| Formula | Space group | System | Method | N-Ga bond distance at the defect site [angstrom] |
|---|---|---|---|---|
| wurtzite ZnO | P63mc | Ga on Zn's site next to N on O's site, charge 0, Cs symmetry | PBEsol at r2SCAN's lattice | 1.849 |